Calculated properties

Hf0.5Zr0.5O2 with the monoclinic P21/c structure, Y acceptors on 12.5% of the cation sublattice, O-site vacancies (3.12%) providing charge compensation, Hf14Zr14Y4O62 SQS supercell, one configuration, matched to the polar phase's (001) plane at +2% biaxial strain, own lowest-energy orientation | r2SCAN+rVV10 (remark: not checked against measurements) | pseudocubic short-axis length: 5.168 Å | second-longest pseudocubic lattice parameter: 5.181 Å | longest pseudocubic axis: 5.360 Å
Pbca-Hf0.75Zr0.25O2 (antipolar orthorhombic polymorph), zero stress, one Hf24Zr8O64 special quasirandom structure (SQS) | GGA-PBEsol | pseudocubic short-axis length: 4.999 Å | second-longest pseudocubic lattice parameter: 5.052 Å | longest pseudocubic axis: 5.226 Å
monoclinic Hf0.5Zr0.5O2 (P21/c) alloyed with Y and W at 12.5% and 6.25% of the metal sites, respectively, zero stress, one Hf13Zr13Y4W2O64 special quasirandom structure (SQS) | GGA-PBEsol (remark: not checked against measurements) | pseudocubic short-axis length: 5.141 Å | second-longest pseudocubic lattice parameter: 5.214 Å | longest pseudocubic axis: 5.295 Å
gallium- and fluorine-doped tetragonal ZrO2 (space group P42/nmc) with Ga on 3.12% of the cation sites and F on 1.56% of the anion sites, zero stress, one Zr31GaO63F special quasirandom structure (SQS) | r2SCAN+rVV10 (remark: not checked against measurements) | pseudocubic short-axis length: 5.078 Å | second-longest pseudocubic lattice parameter: 5.079 Å | longest pseudocubic axis: 5.208 Å
centrosymmetric orthorhombic (Pbcn) HfO2 with Sn dopants on 3.12% of the metal sites, zero stress, one Hf31SnO64 special quasirandom structure (SQS) | r2SCAN+rVV10 (remark: not checked against measurements) | pseudocubic short-axis length: 4.898 Å | second-longest pseudocubic lattice parameter: 5.203 Å | longest pseudocubic axis: 5.712 Å
ZrO2, tetragonal, S.G. P42/nmc, 6.25% of cation sites occupied by Ti, Zr30Ti2O64 SQS supercell, one configuration, matched to the polar phase's (111) plane at -2% biaxial strain, own lowest-energy orientation | DFT-LDA (remark: not checked against measurements) | pseudocubic short-axis length: 5.009 Å | second-longest pseudocubic lattice parameter: 5.015 Å | longest pseudocubic axis: 5.130 Å
monoclinic (P21/c) ZrO2 with Ga on 12.5% of the cation sites and Nb on 12.5% of the cation sites, stress-free, one quasi-random Zr24Ga4Nb4O64 cell | GGA-PBEsol (remark: not checked against measurements) | pseudocubic short-axis length: 5.077 Å | second-longest pseudocubic lattice parameter: 5.120 Å | longest pseudocubic axis: 5.304 Å
monoclinic (P21/c) Hf0.5Zr0.5O2 with Si on 6.25% of the cation sites, clamped to the polar phase's (001) plane at -1% biaxial strain, in its own lowest orientation, one quasi-random Hf15Zr15Si2O64 cell | GGA-PBEsol (remark: not checked against measurements; the monoclinic phase is strongly distorted) | pseudocubic short-axis length: 4.968 Å | second-longest pseudocubic lattice parameter: 5.230 Å | longest pseudocubic axis: 5.363 Å
monoclinic ZrO2 (P21/c) alloyed with Y and Ta at 12.5% and 12.5% of the metal sites, respectively, zero stress, one Zr24Y4Ta4O64 special quasirandom structure (SQS) | HSE06 hybrid DFT (remark: not checked against measurements) | pseudocubic short-axis length: 5.161 Å | second-longest pseudocubic lattice parameter: 5.209 Å | longest pseudocubic axis: 5.337 Å
Hf0.5Zr0.5O2, tetragonal, S.G. P42/nmc, 6.25% of cation sites occupied by Ce, Hf15Zr15Ce2O64 SQS supercell, one configuration, matched to the polar phase's (111) plane at +3% biaxial strain, own lowest-energy orientation | r2SCAN+rVV10 (remark: not checked against measurements; the tetragonal cell is distorted, and is tetragonal only on average) | pseudocubic short-axis length: 5.124 Å | second-longest pseudocubic lattice parameter: 5.157 Å | longest pseudocubic axis: 5.264 Å
polar o-ZrO2 with 3.12% of the cations replaced by Mg and 1.56% of the O sites left vacant as compensation, Zr31MgO63 SQS supercell, one configuration, matched to the polar phase's (001) plane at -2% biaxial strain, own lowest-energy orientation | GGA-PBEsol (remark: not checked against measurements) | pseudocubic short-axis length: 4.948 Å | second-longest pseudocubic lattice parameter: 5.143 Å | longest pseudocubic axis: 5.271 Å
P42/nmc tetragonal Hf0.5Zr0.5O2 containing 3.12% scandium and 3.12% phosphorus on the metal sites, zero stress, one Hf15Zr15ScPO64 special quasirandom structure (SQS) | r2SCAN+rVV10 (remark: not checked against measurements) | pseudocubic short-axis length: 5.061 Å | second-longest pseudocubic lattice parameter: 5.062 Å | longest pseudocubic axis: 5.178 Å
polar o-HfO2 with 3.12% of the cations replaced by Sr and 1.56% of the O sites left vacant as compensation, Hf31SrO63 SQS supercell, one configuration, matched to the polar phase's (111) plane at -1% biaxial strain, own lowest-energy orientation | r2SCAN meta-GGA (remark: not checked against measurements) | pseudocubic short-axis length: 5.017 Å | second-longest pseudocubic lattice parameter: 5.066 Å | longest pseudocubic axis: 5.235 Å
antipolar orthorhombic (Pbca) Hf0.5Zr0.5O2 with La on 6.25% of the cation sites, Y on 6.25% of the cation sites and compensating vacancies on 3.12% of the O sites, stress-free, one quasi-random Hf14Zr14La2Y2O62 cell | r2SCAN meta-GGA (remark: not checked against measurements) | pseudocubic short-axis length: 5.082 Å | second-longest pseudocubic lattice parameter: 5.161 Å | longest pseudocubic axis: 5.283 Å
antipolar orthorhombic Pbca HfO2 with 1.56% uncompensated O vacancies on the O sites, variable-cell relaxation to zero stress, Hf32O63 supercell | r2SCAN+rVV10 (remark: not checked against measurements) | pseudocubic short-axis length: 4.990 Å | second-longest pseudocubic lattice parameter: 5.038 Å | longest pseudocubic axis: 5.219 Å
P42/nmc tetragonal Hf0.5Zr0.5O2, La on 6.25% of cation sites, compensating O vacancies on 1.56% of O sites, Hf15Zr15La2O63 SQS supercell, one configuration, matched to the polar phase's (001) plane at -1% biaxial strain, own lowest-energy orientation | DFT-LDA (remark: not checked against measurements) | pseudocubic short-axis length: 4.972 Å | second-longest pseudocubic lattice parameter: 5.076 Å | longest pseudocubic axis: 5.173 Å